DFT results

Within HSE06 hybrid DFT, Ca2SrHf2O7 (I4/mmm) is found to have a lowest optical-branch frequency at the BZ center (negative for an imaginary mode) of -110.8 cm^-1. AlLa₂Si (Pmc2₁, orthorhombic) was studied in r2SCAN+SOC, where its DOS within ~0.2 eV of EF equals 0.915 states/eV per atom. NaSrSCl (R3m) was studied in HSE06 hybrid DFT (remark: doubtful: it includes the strain energy of another functional's geometry), where its E_f equals -2.02 eV/atom. Sn₂SiS₂Se₄ (P3m1, trigonal) (P = 3 GPa) was studied in PET-OMat-S+D3(BJ) (machine-learned potential) (remark: without LO-TO splitting), where its highest phonon wavenumber at q = 0 (without LO–TO splitting) equals 444 cm^-1. Within r2SCAN meta-GGA, CuK₄RbO₂Te (P4/mmm, tetragonal) (remark: without LO-TO splitting) is found to have a highest phonon wavenumber at q = 0 (without LO–TO splitting) of 633 cm^-1. Ru7Ir (Cmm2) was studied in GGA-PBEsol, where its bulk modulus equals 355 GPa. Within mBJ, MgLi2SiTe4 (I-42m) is found to have a calculated VBM–CBM gap of 2.04 eV. Within MACE-MPA-0 (machine-learned potential), Y2CuAgC (P4/mmm) (remark: without LO-TO splitting) is found to have a highest phonon wavenumber at q = 0 (without LO–TO splitting) of 600 cm^-1. In₂Ni (Fm3̄m, cubic) (ε_biax = +2% in the (001) plane, all other strains zero) was studied in WC, where its DOS within ~0.2 eV of EF equals 0.473 states/eV per atom, its avg. Fermi velocity vF equals 9.115 10⁵ m/s, its E_strain equals 10.66 meV per atom and its average in-plane normal stress (+ tensile, − compressive) equals 4.044 GPa. Within PBEsol on HSE06 bands+SOC, α-Zr₂N₂S is found to have an in-plane (ab) hole mobility at 300 K of 181.3 cm²/(V s), a μh (∥ c, 300 K) of 222.4 cm²/(V s), a longitudinal hole mobility μh (along the stress, T = 300 K) of 222.4 cm²/(V s) and an average hole mobility perpendicular to the stress at 300 K of 181.3 cm²/(V s). ScRbSbH (P3m1, trigonal) was studied in r2SCAN meta-GGA, where its calculated VBM–CBM gap equals 2.03 eV. ordered Cd₀.₂Zn₀.₈S₀.₂Se₀.₈ (I4̄m2, tetragonal) was studied in HSE06 hybrid DFT, where its lowest optical-branch frequency at the BZ center (negative for an imaginary mode) equals 43.61 cm^-1. WBaSe₄ (I4₁/amd, tetragonal) ((001)-plane biaxial strain: -2%) was studied in WC, where its calculated VBM–CBM gap equals 0.88 eV. Within TASK, Al₇P₂As₃Sb₂ (R3m, rhombohedral) is found to have a mh* (harmonic average over directions) of 0.312 m_e. MoRuTi₂N₄ (P6̄m2, hexagonal) was studied in GGA-PBEsol, where its E_f equals -0.85 eV/atom. Rh₂Nb (Cmcm, orthorhombic) (lattice parameters set to WRh₂ values) was studied in GGA-PBEsol, where its lowest optical-branch frequency at the BZ center (negative for an imaginary mode) equals 107.4 cm^-1.